First-principles data

| Formula | Space group | Case | Method | Remark | Result |
|---|---|---|---|---|---|
| K2H2FeOF5 | C2/c, monoclinic | neutral vacant F site (VF) (site 3 of 3), 44 atoms per supercell | r²SCAN | - | net magnetic moment of the simulation cell (spin only) 19 Bohr magnetons; highest spin magnetic moment among all atomic sites 4.068 Bohr magnetons |
| SrSnGeO5 | C2/c, monoclinic | neutral vacant Sn site (VSn), 32 atoms per supercell | GGA-PBEsol | - | net magnetic moment of the simulation cell (spin only) 4 Bohr magnetons |
| In8P3As5 | R3m | neutral In vacancy (site 3 of 8), 48-atom cell | r²SCAN | doubtful: the moment doesn't fit the electron count, so bands are partly filled on this k-mesh | net magnetic moment of the simulation cell (spin only) 2.187 Bohr magnetons; highest spin magnetic moment among all atomic sites 0.412 Bohr magnetons |
| ilmenite-type LiNbO3 | R-3 | In substituting for Nb, 1 in 8 | GGA-PBEsol | - | net magnetic moment of the simulation cell (spin only) 2 Bohr magnetons; highest spin magnetic moment among all atomic sites 0.349 Bohr magnetons |
| K4Cu2SbBi | Amm2, orthorhombic | Si replacing Sb (SiSb), substitution level 1/4 | GGA-PBEsol | doubtful | net magnetic moment of the simulation cell (spin only) 0.500 Bohr magnetons; highest spin magnetic moment among all atomic sites 0.075 Bohr magnetons |
| open-framework Si (Si24) | - | Ag substitutional (AgSi) (site 2 of 3), substitution level 1/36 | MS0 | doubtful | net magnetic moment of the simulation cell (spin only) 0.334 Bohr magnetons; highest spin magnetic moment among all atomic sites 0.036 Bohr magnetons |
| P2WO8 | C2/m, monoclinic | Si replacing P (SiP) (site 2 of 2), substitution level 1/8 | DFT-LDA | - | net magnetic moment of the simulation cell (spin only) 1 Bohr magnetons; highest spin magnetic moment among all atomic sites 0.440 Bohr magnetons |
| CrSCl | Pmmn, orthorhombic | neutral native S interstitial (S_i), 24 atoms per supercell | rVV10 | - | net magnetic moment of the simulation cell (spin only) 24 Bohr magnetons; highest spin magnetic moment among all atomic sites 2.796 Bohr magnetons |
| B2 KF | - | S replacing F (SF), substitution level 1/16 | DFT-LDA | - | net magnetic moment of the simulation cell (spin only) 1 Bohr magnetons; highest spin magnetic moment among all atomic sites 0.798 Bohr magnetons |
| Ca2CoSi2O7 | P-421m, tetragonal | Na replacing Ca (NaCa), substitution level 1/8 | Hartree-Fock | - | net magnetic moment of the simulation cell (spin only) 13 Bohr magnetons; highest spin magnetic moment among all atomic sites 2.803 Bohr magnetons |
| NbMnPt14 | P4/mmm | neutral Pt vacancy (site 5 of 5), 32-atom cell | mBEEF | doubtful | net magnetic moment of the simulation cell (spin only) 8.478 Bohr magnetons |
| Be3ZnS3Se | R3m, rhombohedral | P replacing Se (PSe), substitution level 1/4 | GGA-PBEsol | doubtful: the moment doesn't fit the electron count, so bands are partly filled on this k-mesh | net magnetic moment of the simulation cell (spin only) 0.556 Bohr magnetons; highest spin magnetic moment among all atomic sites 0.106 Bohr magnetons |
| LaSe2 | P21/c, monoclinic | Bi replacing Se (BiSe) (next to 1 Se), substitution level 1/16 | GGA-PBEsol | doubtful | net magnetic moment of the simulation cell (spin only) 0.157 Bohr magnetons; highest spin magnetic moment among all atomic sites 0.033 Bohr magnetons |
| 6H-SiC | - | Te replacing Si (TeSi) (site 1 of 3), substitution level 1/24 | r²SCAN | doubtful | net magnetic moment of the simulation cell (spin only) 0.375 Bohr magnetons; highest spin magnetic moment among all atomic sites 0.039 Bohr magnetons |
| Ba2CaPd3O6 | Fmmm, orthorhombic | Sb replacing Pd (SbPd) (site 2 of 2), substitution level 1/6 | TASK | - | net magnetic moment of the simulation cell (spin only) 1 Bohr magnetons; highest spin magnetic moment among all atomic sites 0.673 Bohr magnetons |
| SrTa4O11 | P6322 | Ir substituting for Ta (site 2 of 2), 1 in 8 | r²SCAN | - | net magnetic moment of the simulation cell (spin only) 2 Bohr magnetons; highest spin magnetic moment among all atomic sites 0.933 Bohr magnetons |